| formula | space group | system | functional | result |
|---|---|---|---|---|
| Ge3Si | P3m1 | +5.4% shear strain between [1-100] and [0001] | PBEsol | E(ε) − E(0) 7.966 meV atom⁻¹; shear stress τ 2.161 GPa |
| LaMn9Si4 | I4/mcm | - | PBE | net magnetic moment μ 0.47 μB per atom |